Simulation summary

Within DFT (r2SCAN), a Zn atom (neighbours O at 1.85, 1.90 and 2.00 Å; nearest metal Zn at 3.00 Å; 2.04 Å from the defect) at an O vacancy (charge +2; the missing O was bonded to 1 Ga and 2 Zn; nearest metals Zn at 2.0 Å, Zn at 2.0 Å, Ga at 2.6 Å, Ga at 2.9 Å and In at 3.7 Å) in glassy InGaZnO4 (remark: such values missed their lab check; a learned potential made the glass; includes a lasting rearrangement of the glass) is found to have a quadrupole coupling C_Q of ⁶⁷Zn of 48.3 MHz and a field-gradient asymmetry η of 0.57.
A Zn atom (bonded to 4 O; 3.95 Å from the defect) at an O vacancy holding two H (charge 0; as two H on metals; the missing O was bonded to 2 Ga and 2 Zn; nearest metals Zn at 1.8 Å, Ga at 2.0 Å, Ga at 2.1 Å, Zn at 2.3 Å and Ga at 3.3 Å) in amorphous gallium-zinc oxide (5:1 Ga:Zn) was studied in HSE06 on r2SCAN geometries (remark: such values missed their lab check; a learned potential made the glass), where its quadrupole coupling C_Q of ⁶⁷Zn equals -13.7 MHz.
Within LAK on r2SCAN geometries, a Zn atom (bonded to 4 O at 1.94 to 2.03 Å) in amorphous indium gallium zinc oxide with an atomic ratio of In:Ga:Zn = 3:1:2 (non-defective cell, melt-quench realization 1) (remark: such values missed their lab check; a learned potential made the glass) is found to have a quadrupole coupling C_Q of ⁶⁷Zn of 12.2 MHz.
Within HSE06 on r2SCAN geometries, a Zn atom (bonded to 4 O; 3.52 Å from the defect) at an O vacancy holding one H (charge -1; as H on metal; the missing O was bonded to 1 In and 3 Zn; nearest metals Zn at 1.5 Å, Zn at 1.8 Å, In at 2.0 Å, Zn at 2.5 Å and Zn at 3.1 Å) in amorphous indium-zinc oxide (1:3 In:Zn) (remark: such values missed their lab check; a learned potential made the glass; it may ionize in a larger cell; metals trap two of the electrons, and in HSE06 such forms are almost never as stable as charge +1) is found to have a quadrupole coupling C_Q of ⁶⁷Zn of 46.2 MHz.
Within HSE06 on r2SCAN geometries, a Zn atom (bonded to 4 O; 3.74 Å from the defect) at an O vacancy (charge 0; the missing O was bonded to 1 In, 1 Ga and 2 Zn; nearest metals Ga at 1.6 Å, In at 1.7 Å, Zn at 2.4 Å, Zn at 2.5 Å and Zn at 3.5 Å) in amorphous indium gallium zinc oxide with an atomic ratio of In:Ga:Zn = 4:1:1 (remark: such values missed their lab check; a learned potential made the glass) is found to have a quadrupole coupling C_Q of ⁶⁷Zn of 29.0 MHz.
Within LAK on r2SCAN geometries, a Zn atom (bonded to 4 O; 2.89 Å from the defect) at interstitial H (charge -1; as a hydroxyl; nearest metals Zn at 2.4 Å, Zn at 2.5 Å, In at 2.7 Å, Zn at 2.9 Å and Zn at 3.3 Å) in amorphous indium gallium zinc oxide with an atomic ratio of In:Ga:Zn = 5:1:6 (remark: such values missed their lab check; a learned potential made the glass; it may ionize in a larger cell; metals trap two of the electrons, and in HSE06 such forms are almost never as stable as charge +1) is found to have a quadrupole coupling C_Q of ⁶⁷Zn of 10.6 MHz.
Within r2SCAN with semicore states, a Zn atom (bonded to 4 O at 1.95 to 2.10 Å) in amorphous gallium-zinc oxide (1:5 Ga:Zn) (non-defective cell, melt-quench realization 1) (remark: such values missed their lab check; a learned potential made the glass) is found to have a quadrupole coupling C_Q of ⁶⁷Zn of 18.1 MHz.
A Zn atom (bonded to 4 O; to 5 O without the defect; 2.83 Å from the defect) at an O vacancy holding one H (charge +1; as H on metal; the missing O was bonded to 1 In, 1 Ga and 2 Zn; nearest metals Ga at 1.7 Å, Zn at 2.1 Å, In at 2.5 Å, Zn at 2.8 Å and Zn at 3.5 Å) in amorphous indium gallium zinc oxide with an atomic ratio of In:Ga:Zn = 4:2:3 was studied in LAK on r2SCAN geometries (remark: such values missed their lab check; a learned potential made the glass; the sign means little, as η is near 1), where its quadrupole coupling C_Q of ⁶⁷Zn equals 24.8 MHz.
A Zn atom (bonded to 3 O; to 4 O without the defect; 2.53 Å from the defect) at an O vacancy (charge +2; the missing O was bonded to 1 In and 3 Zn; nearest metals In at 2.1 Å, Zn at 2.3 Å, Zn at 2.5 Å, Zn at 2.8 Å and Ga at 3.4 Å) in amorphous indium gallium zinc oxide with an atomic ratio of In:Ga:Zn = 1:1:2 was studied in DFT (r2SCAN) (remark: such values missed their lab check; a learned potential made the glass), where its quadrupole coupling C_Q of ⁶⁷Zn equals 49.9 MHz and its field-gradient asymmetry η equals 0.37.
Within LAK on r2SCAN geometries, a Zn atom (bonded to 3 O; to 4 O without the defect; 2.41 Å from the defect) at an O vacancy holding one H (charge +1; as H on metal; the missing O was bonded to 1 In, 1 Ga and 2 Zn; nearest metals Ga at 1.8 Å, Zn at 2.0 Å, Zn at 2.4 Å, In at 2.6 Å and Zn at 3.5 Å) in amorphous indium gallium zinc oxide with an atomic ratio of In:Ga:Zn = 2:1:3 (remark: such values missed their lab check; a learned potential made the glass) is found to have a quadrupole coupling C_Q of ⁶⁷Zn of 53.6 MHz.
Within r2SCAN with semicore states, a Zn atom (bonded to 5 O at 2.01 to 2.33 Å) in amorphous indium-zinc oxide (1:2 In:Zn) (non-defective cell, melt-quench realization 1) (remark: such values missed their lab check; a learned potential made the glass) is found to have a quadrupole coupling C_Q of ⁶⁷Zn of -16.5 MHz.
A Zn atom (bonded to 3 O; to 4 O without the defect; 3.74 Å from the defect) at interstitial H (charge -1; as a hydroxyl; nearest metals Ga at 2.5 Å, In at 2.5 Å, In at 2.6 Å, In at 2.7 Å and Zn at 2.8 Å) in amorphous indium gallium zinc oxide with an atomic ratio of In:Ga:Zn = 1:1:4 was studied in DFT (r2SCAN) (remark: such values missed their lab check; a learned potential made the glass; it may ionize in a larger cell; metals trap two of the electrons, and in HSE06 such forms are almost never as stable as charge +1; includes a lasting rearrangement of the glass), where its quadrupole coupling C_Q of ⁶⁷Zn equals 53.2 MHz and its field-gradient asymmetry η equals 0.19.
Within DFT (r2SCAN), a Zn atom (bonded to 4 O; 3.34 Å from the defect) at an O vacancy holding one H (charge +1; as H on metal; the missing O was bonded to 1 In and 3 Zn; nearest metals Zn at 1.9 Å, Zn at 2.0 Å, In at 2.4 Å, Zn at 2.8 Å and Zn at 3.1 Å) in amorphous In-Zn oxide (In:Zn = 1:5) (remark: such values missed their lab check; a learned potential made the glass) is found to have a quadrupole coupling C_Q of ⁶⁷Zn of 25.2 MHz and a field-gradient asymmetry η of 0.79.
Within DFT (r2SCAN), a Zn atom (bonded to 4 O at 1.95 to 2.12 Å) in amorphous In-Ga-Zn oxide (In:Ga:Zn = 2:1:2) (defect-free, quenched sample 4) (remark: such values missed their lab check; a learned potential made the glass) is found to have a quadrupole coupling C_Q of ⁶⁷Zn of 21.1 MHz and a field-gradient asymmetry η of 0.53.
A Zn atom (with a share of the trapped electrons; neighbours O at 1.90, 2.06 and 2.10 Å; nearest metal In at 2.58 Å; 5.87 Å from the defect) at an O vacancy holding one H (charge -1; as H on metal; the missing O was bonded to 1 In, 1 Ga and 1 Zn; nearest metals Ga at 2.1 Å, Zn at 2.3 Å, Zn at 3.1 Å, In at 3.4 Å and Zn at 3.5 Å) in amorphous In-Ga-Zn oxide (In:Ga:Zn = 1:3:6) was studied in DFT (r2SCAN) (remark: such values missed their lab check; a learned potential made the glass; it may ionize in a larger cell; metals trap two of the electrons, and in HSE06 such forms are almost never as stable as charge +1; the sign means little, as η is near 1), where its quadrupole coupling C_Q of ⁶⁷Zn equals -17.9 MHz and its field-gradient asymmetry η equals 0.92.